Simulation summary

[LDA] TlSe-type InGaSe2 (#140), (100)-plane biaxial strain: -4.5%: elastic strain energy = 27.72 meV/atom, mean in-plane normal stress in the tension-positive convention = -4.339 GPa
[PET-MAD-S 1.6 (machine-learned potential)] stishovite (SiO2) (#136), under +1.2% shear between [100] and [001]: elastic strain energy = 0.868 meV/atom, τ_shear = 3.023 GPa
[PET-MAD-S 1.6 (machine-learned potential)] 4H-ZnS (#186), (0001)-plane biaxial strain: +0.75%: elastic strain energy = 1.040 meV/atom, mean in-plane normal stress in the tension-positive convention = 1.124 GPa
[PET-OMat-S (machine-learned potential)] Ge3Si3N8 (#174), (0001)-plane biaxial strain: +2.4%: elastic strain energy = 18.11 meV/atom, mean in-plane normal stress in the tension-positive convention = 10.13 GPa
[Stillinger-Weber (force field)] GaN, uniaxially strained by +2% along [0001], zero transverse strain: elastic strain energy = 5.250 meV/atom, uniaxial stress (tension positive) = 7.286 GPa
[GGA-PBEsol] MnFe2Co2 (#69), (001)-plane biaxial strain: +0.75% (remark: doubtful): elastic strain energy = 1.346 meV/atom
[MACE-MPA-0 (machine-learned potential)] Cr3P (#82), (001)-plane biaxial strain: +1% (remark: doubtful): elastic strain energy = 2.583 meV/atom, mean in-plane normal stress in the tension-positive convention = 3.617 GPa
[PET-OMAD-S (machine-learned potential)] InGaPSb (#156), under +4.5% shear between [1-100] and [11-20]: elastic strain energy = 2.501 meV/atom, τ_shear = 0.683 GPa